Calculated properties

compound & system & theory & remark & site-to-site variation (1σ) in the O 1s core-level shift across 24 sites [eV] \\
\hline
amorphous InGaZnO_x (In/Ga/Zn molar ratio 1/4/1) & O atom (of those within 4 Å) whose 1s level changes most at an O vacancy holding one H (charge +1) & LAK ΔSCF on r2SCAN geometries & not checked against measurements; a learned potential made the glass; some sites include a lasting rearrangement of the glass & 0.48 \\
amorphous InGaZnO$_4$ with a low mass density of 4.75 g cm⁻³ & O atom (of those within 4 Å) whose 1s level changes most at an O vacancy holding one H (charge +1) & LAK ΔSCF on r2SCAN geometries & not checked against measurements; a learned potential made the glass; some sites include a lasting rearrangement of the glass & 0.36 \\